* NiPt5Al2 (Pbam): r²SCAN magnitude of the Ni spin magnetic moment with spin-orbit coupling 0.83 Bohr magnetons, net μ_spin (SOC) 1.22 μB per formula unit